Computed values

crystal; space group; method; volume [Å³ per atom]
Ni3Ag2Bi; P-6m2; SevenNet-0 (machine-learned potential); 17